DFT results

short-circuited W(110)/ZrO2(001)/W(110) capacitor with a polar Pca2_1 film, 8 cation planes thick, bcc W strained to fit the film, abrupt single-domain model, polarization counted from cubic fluorite, with 1 O added for each outermost cation at its top interface, polarized toward the top interface by r²SCAN+rVV10 (remark: not checked against measurements) => out-of-plane electric field E_film (negative if opposed to the polarization P) -1.3 MV/cm
a shorted capacitor of polar (Pca21) ZrO2 (001) between Ti-ended TiN(111) electrodes, 8 cation planes thick, rock-salt TiN strained to fit the film, abrupt single-domain model, polarization counted from cubic fluorite, with 1/2 F added for each outermost cation at its top interface, polarized toward the top interface by RPBE on r²SCAN+rVV10 geometries (remark: not checked against measurements) => out-of-plane electric field E_film (negative if opposed to the polarization P) 0.0 MV/cm
shorted FeCAP made of (001)-oriented Pca21 Hf0.5Zr0.5O2 and (0001)-oriented, tungsten-terminated WN electrodes, thickness = 8 cation planes, ordered alloy configuration, misfit strain applied to the NiAs-type WN electrodes, abrupt interfaces and a single domain assumed, polarization w.r.t. nonpolar cubic fluorite by LDA on r²SCAN+rVV10 geometries (remark: not checked against measurements; the electrode is strained by up to 7.2%; sensitive to spin) => out-of-plane electric field E_film (negative if opposed to the polarization P) 0.8 MV/cm
hexagonal wurtzite Al0.67Sc0.33N(0001) slab between the Ti-terminated (111) surfaces of two TiN electrodes shorted together, 8 cation planes thick, ordered alloy with zigzag chains of the rarer cation, rock-salt TiN strained to fit the film, single domain, with Y in place of all the outermost cations at its top interface, polarized toward the top interface by TASK on r²SCAN+rVV10 geometries (remark: not checked against measurements; the electrode is strained by up to 5.6%; an interface reacted) => out-of-plane electric field E_film (negative if opposed to the polarization P) 1.8 MV/cm
MFM capacitor at 0 V (ferroelectric: tetragonal P4mm BaTiO3 (001), both electrodes: Pt (001)), 17 cation monolayers, TiO2 terminal planes, fcc Pt electrodes at the film's in-plane lattice, atomically sharp monodomain model, top-interface terminating cations all swapped for Nb, P↑ (toward the top interface) by RPBE on r²SCAN+rVV10 geometries (remark: not checked against measurements) => out-of-plane electric field E_film (negative if opposed to the polarization P) 0.7 MV/cm
short-circuited Mo(110)/ZrO2(001)/Mo(110) capacitor with a polar Pca2_1 film, abrupt single-domain model, 8 cation planes across the film, bcc Mo lattice-matched to the film by strain, cubic fluorite as the polarization reference by RPBE on r²SCAN+rVV10 geometries (remark: not checked against measurements) => out-of-plane electric field E_film (negative if opposed to the polarization P) -0.1 MV/cm
wurtzite AlN(0001) film sandwiched between two Pt(111) electrodes under short-circuit boundary conditions, 8 cation planes thick, fcc Pt strained to fit the film, abrupt single-domain model, with 1/3 H added for each outermost cation at its top interface, polarized away from the top interface by RPBE on r²SCAN+rVV10 geometries (remark: not checked against measurements; an electrode reconstructed) => out-of-plane electric field E_film (negative if opposed to the polarization P) 0.6 MV/cm
shorted FeCAP made of (001)-oriented Pca21 Hf0.5Zr0.5O2 and (111)-oriented, tantalum-terminated TaN electrodes, 8 cation monolayers, ordered alloy, rock-salt TaN coherently strained to the film, ideal abrupt single-domain model, polarization with respect to cubic fluorite (Fm-3m), O-deficient top interface with 1/2 O missing per outermost cation, P toward the top interface by LDA on r²SCAN+rVV10 geometries (remark: not checked against measurements; an electrode reconstructed) => out-of-plane electric field E_film (negative if opposed to the polarization P) -1.8 MV/cm
shorted ZrO2-based FeCAP (Pca21 phase, (001) orientation) with CoSi2(001) electrodes terminated by cobalt, 8-cation-layer film, CaF2-type CoSi2 electrodes strained to the film's lattice, monodomain, sharp interfaces, polarization referenced to the cubic fluorite phase by RPBE on r²SCAN+rVV10 geometries (remark: not checked against measurements) => out-of-plane electric field E_film (negative if opposed to the polarization P) 8.3 MV/cm
shorted capacitor of wurtzite Al0.67Sc0.33N (0001) on Mo(110) and under Ti-ended TiN(111), 8 cation planes thick, ordered alloy with zigzag chains of the rarer cation, bcc Mo and rock-salt TiN strained to fit the film, abrupt single-domain model, polarized away from the top interface by r²SCAN+rVV10 (remark: not checked against measurements; the top electrode is strained by up to 5.6%) => out-of-plane electric field E_film (negative if opposed to the polarization P) 4.4 MV/cm
short-circuited Mo(110)/Hf0.5Zr0.5O2(001)/Mo(110) capacitor with a polar Pca2_1 film, 8 cation planes, ordered alloy film, bcc Mo strained in-plane to the film, monodomain with abrupt interfaces, P from cubic fluorite, top electrode's first atomic layer swapped entirely for Al, down-polarized (away from the top interface) by RPBE on r²SCAN+rVV10 geometries (remark: not checked against measurements; an electrode reconstructed) => out-of-plane electric field E_film (negative if opposed to the polarization P) 1.1 MV/cm
polar orthorhombic Hf0.5Zr0.5O2(111) thin film (space group Pca2_1) with platinum (111) top and bottom electrodes shorted together, 6 cation planes thick, ordered alloy, fcc Pt strained to fit the film, abrupt single-domain model, polarization counted from cubic fluorite, with Y in place of all the outermost cations and 1/2 O removed for each outermost cation at its top interface, polarized away from the top interface by LDA on r²SCAN+rVV10 geometries (remark: not checked against measurements) => out-of-plane electric field E_film (negative if opposed to the polarization P) -6.0 MV/cm
short-circuited Mo(110)/HfO2(001)/Mo(110) capacitor with a polar Pca2_1 film, abrupt single-domain model, 10 cation planes across the film, bcc Mo lattice-matched to the film by strain, cubic fluorite as the polarization reference by r²SCAN+rVV10 (remark: not checked against measurements) => out-of-plane electric field E_film (negative if opposed to the polarization P) 2.0 MV/cm
shorted FeCAP made of (001)-oriented Pca21 ZrO2 and (0001)-oriented, nitrogen-terminated WN electrodes, t_FE = 8 cation layers, WN (NiAs type) strained to the FE, abrupt interfaces, single domain, P referenced to Fm-3m fluorite by PBEsol on r²SCAN+rVV10 geometries (remark: not checked against measurements; the electrode is strained by up to 6.8%; an electrode reconstructed) => out-of-plane electric field E_film (negative if opposed to the polarization P) 11.3 MV/cm
shorted Hf0.5Zr0.5O2-based FeCAP (Pca21 phase, (001) orientation) with CoSi2(001) electrodes terminated by silicon, 8 cation planes thick, ordered alloy, fluorite-type CoSi2 strained to fit the film, abrupt single-domain model, polarization counted from cubic fluorite, with 1/2 O removed and 1/2 F added for each outermost cation at its top interface, polarized toward the top interface by RPBE on r²SCAN+rVV10 geometries (remark: not checked against measurements; the electrode is strained by up to 5.1%) => out-of-plane electric field E_film (negative if opposed to the polarization P) 1.4 MV/cm
shorted capacitor with a tetragonal BaTiO3 (001) ferroelectric layer (P4mm) on SrRuO3(001) and under SrVO3(001), each electrode SrO-terminated at the film, 17 cation planes thick, ending in TiO2, cubic perovskite SrRuO3 and cubic perovskite SrVO3 strained to fit the film, abrupt single-domain model, polarized away from the top interface, reached by spontaneous reversal from the opposite polarity by r²SCAN+rVV10 (remark: not checked against measurements; sensitive to spin; a band edge is near the Fermi level in r2SCAN+rVV10, so carriers may spill into the film) => out-of-plane electric field E_film (negative if opposed to the polarization P) -1.1 MV/cm